Simulation summary

compound; system; functional; remark; result
amorphous phase of InGaZnO4 (270 K/ps quench); "O atom (bonded to 3 In; 3.84 Å from the defect) at interstitial H (charge +1; as a hydroxyl; nearest metals Ga at 2.3 Å, In at 2.5 Å, Ga at 2.5 Å, Zn at 2.6 Å and Ga at 2.7 Å)"; HSE06 on r2SCAN geometries; "such values missed their lab check; a learned potential made the glass"; ¹⁷O C_Q 4.74 MHz
amorphous In-Ga oxide (In:Ga = 1:1); O atom (bonded to 2 In and 2 Ga at 1.93 to 2.15 Å), defect-free, quenched sample 1; LAK on r2SCAN geometries; "such values missed their lab check; a learned potential made the glass"; ¹⁷O C_Q -1.69 MHz
amorphous indium gallium oxide with an atomic In:Ga ratio of 1:2; O atom (bonded to 2 In and 1 Ga at 1.85 to 2.09 Å), defect-free quenched configuration #2; LAK on r2SCAN geometries; "such values missed their lab check; a learned potential made the glass"; ¹⁷O C_Q 5.93 MHz
amorphous In-Ga-Zn-O (In:Ga:Zn = 4:2:3); "O atom (bonded to 3 In and 1 Zn; 3.06 Å from the defect) at interstitial H (charge +1; as a hydroxyl; nearest metals Ga at 2.4 Å, In at 2.7 Å, Ga at 2.8 Å, In at 2.8 Å and In at 2.8 Å)"; HSE06 on r2SCAN geometries; "such values missed their lab check; a learned potential made the glass"; ¹⁷O C_Q 2.21 MHz
amorphous In-Ga-Zn-O (In:Ga:Zn = 2:3:1); "O atom (bonded to 2 In and 1 Ga; 2.00 Å from the defect) at an O vacancy holding two H (charge +2; as one H on metal and a hydroxyl; the missing O was bonded to 2 In, 1 Ga and 1 Zn; nearest metals Ga at 1.8 Å, In at 2.2 Å, Zn at 2.5 Å, In at 2.5 Å and In at 3.6 Å)"; LAK on r2SCAN geometries; "such values missed their lab check; a learned potential made the glass"; ¹⁷O C_Q 4.67 MHz
amorphous In-Ga-Zn-O (In:Ga:Zn = 1:3:2); "O atom (bonded to 2 Ga and 1 Zn; 2.44 Å from the defect) at an O vacancy (charge +2; the missing O was bonded to 2 In, 1 Ga and 1 Zn; nearest metals In at 2.1 Å, Ga at 2.2 Å, Zn at 2.5 Å, Zn at 3.6 Å and In at 3.6 Å)"; r2SCAN; "such values missed their lab check; a learned potential made the glass"; "¹⁷O C_Q 5.39 MHz; EFG asymmetry parameter η 0.38"
amorphous In-Ga-Zn oxide (In:Ga:Zn = 2:1:1); O atom (bonded to 3 In and 1 Ga at 1.97 to 2.34 Å), defect-free, quenched sample 2; LAK on r2SCAN geometries; "such values missed their lab check; a learned potential made the glass"; ¹⁷O C_Q -3.56 MHz
amorphous In-Ga-Zn oxide (In:Ga:Zn = 4:1:1); "O atom (neighbours In at 2.10 Å (which has 5 O), In at 2.17 Å (6 O), In at 2.18 Å (4 O), In at 2.42 Å (6 O); 2.59 Å from the defect) at interstitial H (charge -1; as H on metal; nearest metals In at 1.9 Å, In at 2.0 Å, Ga at 2.8 Å, In at 3.0 Å and In at 3.1 Å)"; HSE06 on r2SCAN geometries; "such values missed their lab check; a learned potential made the glass; usually not the lowest form at this charge"; "¹⁷O C_Q 2.88 MHz; EFG asymmetry parameter η 0.60"
amorphous In-Ga-Zn-O (In:Ga:Zn = 1:3:6); "O atom (bonded to 4 Zn; 2.93 Å from the defect) at an O vacancy holding one H (charge -1; as H on metal; the missing O was bonded to 1 Ga and 2 Zn; nearest metals Ga at 1.5 Å, Zn at 1.7 Å, Zn at 1.8 Å, Zn at 2.7 Å and Ga at 3.3 Å)"; r2SCAN; "such values missed their lab check; a learned potential made the glass; metals trap two of the electrons, and in HSE06 such forms are almost never as stable as charge +1"; "¹⁷O C_Q 2.37 MHz; EFG asymmetry parameter η 0.70"
amorphous indium zinc oxide with an atomic In:Zn ratio of 1:5; O atom (bonded to 1 In and 3 Zn at 2.01 to 2.15 Å), defect-free quenched configuration #2; LAK on r2SCAN geometries; "such values missed their lab check; a learned potential made the glass"; ¹⁷O C_Q -1.34 MHz
amorphous In-Ga-Zn-O (In:Ga:Zn = 1:2:1); O atom (bonded to 1 In and 2 Ga at 1.84 to 2.14 Å), defect-free quenched configuration #3; r2SCAN; "such values missed their lab check; a learned potential made the glass"; "¹⁷O C_Q 4.75 MHz; EFG asymmetry parameter η 0.64"